Calculated properties

Nb5MoCo4 (space group P4/mmm) was studied in TM, where its density of states within about 0.2 eV of the Fermi energy equals 1.128 states/eV per atom. VFe5S8 (space group Pm) (at 5 GPa) was studied in PET-OMat-S (machine-learned potential), where its atomic volume equals 15 Å^3/atom.